First-principles data

Q: What does r²SCAN+rVV10 give for a supported cluster of 2 tantalum atoms on bare β-Si3N4(0001) (minimum-energy configuration found, non-reacted with the surface) (remark: this method missed its lab check; the surface is metastable, as it has a lower form; the flat form isn't level)?
A: The energy per atom relative to the bulk metal is 0.66 eV and the binding energy per atom against free atoms (positive if bound) is 7.64 eV.